Simulation summary

Q: What does r2SCAN give for orthorhombic Al2Au6Cu (space group Fmmm, no. 69)?
A: The volume is 16.1 Å³ per atom.

Q: What does r2SCAN give for a neutral vacant magnesium site (Va(Mg)) in tetragonal Be2Ir2Mg (space group P4/mbm, no. 127)?
A: The change of the net moment by a vacancy is 0.00 μB.

Q: What does PBEsol give for cubic In3PbPt2 (space group Pn-3m, no. 224)?
A: The net moment is 0.00 μB per atom.

Q: What does LDA give for trigonal CsS3Sc2 (space group P-3m1, no. 164)?
A: The density is 4.16 g/cm³, the energy above competing phases is 3 meV/atom and the states at Fermi level is 0.28 per eV per atom.

Task: estimate the r2SCAN result for a (10-1)-oriented triclinic ordered Zn2Ga0.5Al2.5S6 surface (space group P1, no. 1).
Answer: surface energy 0.49 J/m²

Task: estimate the HSE06 result for triclinic CuHf3O24V8 (space group P-1, no. 2).
Answer: theoretical band gap 2.43 eV

Task: estimate the HSE06 result for trigonal GeLaO6Sb (space group P312, no. 149).
Answer: net moment 0.00 μB per atom

Task: estimate the r2SCAN result for the (221) surface of Os2VGa (space group Fm-3m).
Answer: surface energy 2.94 J/m²